crystal  space group  theory  result  expt.
Cs2ZrSeCl4  Cmcm, No. 63  r2SCAN meta-GGA  density 3.22 g/cc; ΔE vs. competing phases 20 meV/atom; cohesive energy of the solid 3.99 eV per atom  -
corundum-type Ti2O3  R-3c  GGA-PBEsol  density 4.69 g/cc; DOS at E_F 0.42 per eV per atom  density 4.574 g/cm³ (X-ray)
Pd7Be  R3, No. 146  GGA-PBEsol  density 11.18 g/cc; DOS at E_F 1.45 per eV per atom  -
Li2CuP  P63/mmc, No. 194  r2SCAN meta-GGA  density 3.37 g/cc; ΔE vs. competing phases -56 meV/atom; cohesive energy of the solid 3.24 eV per atom; DOS at E_F 0.09 per eV per atom  -
BaIrB  Cmce, No. 64  r2SCAN meta-GGA  density 9.09 g/cc; cohesive energy of the solid 5.44 eV per atom; DOS at E_F 0.393 per eV per atom  -
Ag2MnHfSe4  Pm, No. 6  r²SCAN+rVV10  density 7.02 g/cc; ΔE vs. competing phases 74 meV/atom; cohesive energy of the solid 4.20 eV per atom  -
RbAu(IO3)4  P1, No. 1  r2SCAN meta-GGA  density 5.28 g/cc; ΔE vs. competing phases -6 meV/atom; cohesive energy of the solid 2.86 eV per atom  -
Sc2Se3  R-3  GGA-PBEsol  density 4.57 g/cc  Sc2Se3 (Sc2S3 type, orthorhombic, Fddd): density 4.55 g/cm³ (298 K)